Simulation summary

1. In4Ga3AlSb8 (Cm), point defect Si(Ga) (site 2 of 3), 1 in 6: r2SCAN meta-GGA a 29.39 Å, lattice constant b 4.524 Å, c lattice constant 7.779 Å, mean dopant–neighbour distance over the 4 closest atoms 2.677 Å, lattice volume change on a per-atom basis 0.353 %
2. AgInSn (P2/m): r2SCAN meta-GGA a 6.837 Å, lattice constant b 3.066 Å, c lattice constant 6.920 Å, theoretical density 8.154 g/cm³, mean nearest-neighbour (NN) spacing 2.994 Å, lattice parameter β (conventional cell) 106.6 deg
3. CoPt2Ni3 (P3m1): GGA-PBEsol a 2.625 Å, c lattice constant 12.37 Å, theoretical density 14.07 g/cm³, mean nearest-neighbour (NN) spacing 2.526 Å, minimum distance between any two atoms 2.432 Å
4. LiFeSn2O6 (C2/c): HSE06 hybrid DFT (remark: not the ground state) a 11.35 Å, lattice constant b 7.754 Å, c lattice constant 5.925 Å, theoretical density 5.439 g/cm³, mean nearest-neighbour (NN) spacing 1.971 Å, lattice parameter β (conventional cell) 111.9 deg
5. PdSi3P2 (P1), In substituting for Si (site 6 of 6), 1 in 18: r2SCAN meta-GGA a 4.854 Å, lattice constant b 5.592 Å, c lattice constant 8.145 Å, mean dopant–neighbour distance over the 4 closest atoms 2.521 Å, lattice volume change on a per-atom basis 1.681 %
6. Rh6NiAl5 (Cmmm): GGA-PBEsol a 4.187 Å, lattice constant b 12.56 Å, c lattice constant 5.913 Å
7. Mg2Zn4S3Se3 (Pm), point defect Br(Se) (site 3 of 3), 1 in 6: r2SCAN meta-GGA a 6.974 Å, lattice constant b 4.024 Å, c lattice constant 9.740 Å, mean dopant–neighbour distance over the 4 closest atoms 2.731 Å, lattice volume change on a per-atom basis 2.639 %
8. Ti2MoBi (P4/mmm), point defect Mn(Ti), 1 in 16: GGA-PBEsol a 3.428 Å, c lattice constant 5.982 Å, mean dopant–neighbour distance over the 14 closest atoms 3.030 Å, lattice volume change on a per-atom basis -0.303 %
9. 2H-niobium(IV) selenide, point defect Ru(Nb), 1 in 8: rVV10 a 3.481 Å, c lattice constant 12.99 Å, mean dopant–neighbour distance over the 6 closest atoms 2.578 Å, lattice volume change on a per-atom basis -1.359 %
10. MnAlSi (Pnma): HSE06 hybrid DFT a 5.979 Å, lattice constant b 3.005 Å, c lattice constant 7.825 Å
11. Ru2FeAl (P4/mmm), Ge substituting for Al, 1 in 8: GGA-PBEsol a 4.157 Å, c lattice constant 2.956 Å, mean dopant–neighbour distance over the 8 closest atoms 2.535 Å, lattice volume change on a per-atom basis 0.118 %
12. BaRh3Ge2 (P6/mmm): r2SCAN meta-GGA a 5.867 Å, c lattice constant 3.681 Å, theoretical density 8.948 g/cm³, mean nearest-neighbour (NN) spacing 2.649 Å, average bond length from Ba to its 20 closest atoms 3.462 Å
13. Ta3Nb4C7 (R-3m): r2SCAN meta-GGA a 3.163 Å, c lattice constant 54.25 Å
14. InGaSe3 (Cmc21): r2SCAN+D3(BJ) a 3.929 Å, lattice constant b 20.23 Å, c lattice constant 6.446 Å, theoretical density 5.464 g/cm³, mean nearest-neighbour (NN) spacing 2.458 Å, average interlayer spacing 10.12 Å
15. ZrTa3Al2C2 (P3m1): r2SCAN meta-GGA a 3.123 Å, c lattice constant 14.12 Å, theoretical density 9.909 g/cm³, mean nearest-neighbour (NN) spacing 2.361 Å, minimum distance between any two atoms 2.169 Å
16. Sc4CSn2 (I4/mmm), Si substituting for C, 1 in 5: r2SCAN meta-GGA a 4.520 Å, c lattice constant 15.01 Å, mean dopant–neighbour distance over the 6 closest atoms 2.478 Å, lattice volume change on a per-atom basis 3.574 %
17. Y3Au4Si4 (Immm): r2SCAN meta-GGA a 4.130 Å, lattice constant b 4.209 Å, c lattice constant 24.88 Å
18. Rb2Ag4S3 (C2/m), point defect Se(S) (site 2 of 3), 1 in 12: r2SCAN meta-GGA a 18.13 Å, lattice constant b 4.315 Å, c lattice constant 11.88 Å, mean dopant–neighbour distance over the 3 closest atoms 2.649 Å, lattice volume change on a per-atom basis 0.794 %
19. Y8GeP3S4 (R-3m): r2SCAN meta-GGA a 7.978 Å, c lattice constant 19.52 Å
20. 8H-CdI2 (P3m1), S substituting for I (site 2 of 8), 1 in 24: r2SCAN+D3(BJ) a 4.249 Å, c lattice constant 27.55 Å, mean dopant–neighbour distance over the 3 closest atoms 2.627 Å, lattice volume change on a per-atom basis -0.827 %
21. Na2InRhO4 (P2/m), Mg substituting for Na (site 1 of 2), 1 in 8: r2SCAN meta-GGA a 5.511 Å, lattice constant b 3.167 Å, c lattice constant 5.607 Å, mean dopant–neighbour distance over the 6 closest atoms 2.219 Å, lattice volume change on a per-atom basis -0.652 %
22. Y2Ge2Bi (P4/mbm): r2SCAN meta-GGA a 7.679 Å, c lattice constant 4.113 Å
23. FeCl4 (iron(IV) chloride) (Cmmm): r2SCAN+rVV10 a 7.572 Å, lattice constant b 8.574 Å, c lattice constant 3.470 Å
24. In2Al8As5Sb5 (P1): r2SCAN meta-GGA a 4.249 Å, lattice constant b 7.365 Å, c lattice constant 17.52 Å